Calculated properties

Formula	Space group	System	Functional	Remark	Result
intermetallic LaYMg6	P4/mmm	-	DFT-HSE06	-	DOS near E_F (about ±0.4 eV) 0.407 states/eV per atom; polycrystalline shear modulus in the Voigt-Reuss-Hill approximation 27.03 GPa; Young's modulus (Voigt–Reuss–Hill average) 66.07 GPa; elastic modulus C11 85.33 GPa; elastic modulus C12 3.51 GPa; elastic modulus C13 30.48 GPa
RuCuCo2Al4	I4/mmm	-	DFT (LDA)	-	DOS near E_F (about ±0.4 eV) 0.421 states/eV per atom
intermetallic Ti2WCuAl8	Amm2	-	r²SCAN+rVV10	-	DOS near E_F (about ±0.4 eV) 0.403 states/eV per atom
Zr6Hf2AsP7	P4/mmm	long dopant–dopant distance	HSEsol	-	DOS near E_F (about ±0.4 eV) 0.368 states/eV per atom
WCoGdNaO6	P21	-	DFT-r2SCAN	-	DOS near E_F (about ±0.4 eV) 0.014 states/eV per atom; highest spin magnetic moment among all atomic sites 6.920 μB
BiSb3Te6	C2	-	DFT-r2SCAN	-	DOS near E_F (about ±0.4 eV) 0.567 states/eV per atom
Ba2In	Pnma	-	SOGGA	-	DOS near E_F (about ±0.4 eV) 1.161 states/eV per atom
uranium cobalt arsenide (UCoAs2)	P4/nmm	-	DFT-HSE06	-	DOS near E_F (about ±0.4 eV) 0.318 states/eV per atom; spin polarization P close to the Fermi level 4.40 %; highest spin magnetic moment among all atomic sites 1.593 μB
intermetallic ZrAuIn	P63/mmc	neutral indium-site vacancy, 36 atoms/cell	r²SCAN+SOC	-	DOS near E_F (about ±0.4 eV) 0.421 states/eV per atom
Ge3Se2S	Amm2	-	OFR2	-	DOS near E_F (about ±0.4 eV) 0.095 states/eV per atom
intermetallic Mg8In	I4/mmm	neutral magnesium-site vacancy (next to 2 In and 10 Mg), 27 atoms/cell	DFT (LDA)	-	DOS near E_F (about ±0.4 eV) 0.439 states/eV per atom
intermetallic Pt12PdIn3	P4/mmm	cadmium-on-indium substitution (site 1 of 2), 1 in every 6 substituted	DFT-PBEsol	-	DOS near E_F (about ±0.4 eV) 0.847 states/eV per atom
intermetallic RhPdGa	I4mm	-	r²SCAN+rVV10	-	DOS near E_F (about ±0.4 eV) 0.604 states/eV per atom
intermetallic VPd3	P63/mmc	-	optB86b-vdW	-	DOS near E_F (about ±0.4 eV) 0.960 states/eV per atom; spin polarization P close to the Fermi level 48.49 %; highest spin magnetic moment among all atomic sites 0.997 μB
intermetallic Ag12InSn3	P4/mmm	neutral silver-site vacancy (site 2 of 5), 32 atoms/cell	DFT-r2SCAN	-	DOS near E_F (about ±0.4 eV) 0.331 states/eV per atom
Ti2RhNiSb2	R3m	P substituting for Sb (next to 3 Ni, 1 Rh and 6 Ti), 1 in 8	TASK	doubtful: the cells may be in different spin or electronic states, so their differences needn't come from the stated change	DOS near E_F (about ±0.4 eV) 0.524 states/eV per atom
intermetallic La4AgAl	P4/mmm	neutral lanthanum-site vacancy (next to 1 Ag, 4 Al and 9 La), 24 atoms/cell	DFT-HSE06	-	DOS near E_F (about ±0.4 eV) 0.794 states/eV per atom
Nb7Rh	R-3m	neutral H interstitial, 32-atom cell	r²SCAN+SOC	-	DOS near E_F (about ±0.4 eV) 0.799 states/eV per atom
AlNb4C3 MAX phase	-	iron-on-aluminum substitution, dopant: Fe, 25%	DFT-PBEsol	-	DOS near E_F (about ±0.4 eV) 0.366 states/eV per atom; spin polarization P close to the Fermi level -5.95 %; total magnetization of the cell 1.334 μB; highest spin magnetic moment among all atomic sites 1.538 μB
scandium nickel phosphide (ScNi2P2)	P-3m1	tantalum-on-scandium substitution, 1 in every 6 substituted	DFT-PBEsol	-	DOS near E_F (about ±0.4 eV) 0.677 states/eV per atom
intermetallic Ba3Pd2Ag7	C2/m	neutral palladium-site vacancy, 36 atoms/cell	DFT-PBEsol	-	DOS near E_F (about ±0.4 eV) 0.457 states/eV per atom
Pd3Au4AgSn8	P-3m1	neutral Ag-on-Au antisite (next to 2 Pd and 6 Sn), 48-atom cell	SOGGA	-	DOS near E_F (about ±0.4 eV) 0.375 states/eV per atom
Ru4Ir	R-3m	-	r²SCAN-L	-	DOS near E_F (about ±0.4 eV) 1.028 states/eV per atom
Hf4CuZn3	P4/mmm	neutral Zn vacancy (site 1 of 2), 32-atom cell	r²SCAN+SOC	-	DOS near E_F (about ±0.4 eV) 0.800 states/eV per atom
SrCu2O3	Cmmm	Rb substituting for Sr, 1 in 6	DFT-r2SCAN	-	DOS near E_F (about ±0.4 eV) 0.285 states/eV per atom
intermetallic BaSrMg4	F-43m	-	optB88-vdW	-	DOS near E_F (about ±0.4 eV) 0.834 states/eV per atom
RuCo5Al6	C2/m	Ir substituting for Co (site 1 of 3), 1 in 15	r²SCAN+rVV10	-	DOS near E_F (about ±0.4 eV) 0.258 states/eV per atom
tantalum molybdenum silicide (Ta2MoSi2)	P4/mbm	germanium-on-silicon substitution, 1 in every 12 substituted	DFT-HSE06	-	DOS near E_F (about ±0.4 eV) 0.442 states/eV per atom
ruthenium nickel indium silicide (Ru2Ni6InSi15)	Cm	-	DFT-PBEsol	-	DOS near E_F (about ±0.4 eV) 0.266 states/eV per atom
intermetallic ZrNbMoIr	F-43m	neutral zirconium on the iridium site, 32 atoms/cell	HLE17	-	DOS near E_F (about ±0.4 eV) 0.624 states/eV per atom
beta-Mn-type Al2Mo3C	-	silicon-on-aluminum substitution, 1 in every 8 substituted	SCAN	-	DOS near E_F (about ±0.4 eV) 0.588 states/eV per atom
barium magnesium germanide (BaMg4Ge3)	P4/mmm	-	DFT-HSE06	-	DOS near E_F (about ±0.4 eV) 0.112 states/eV per atom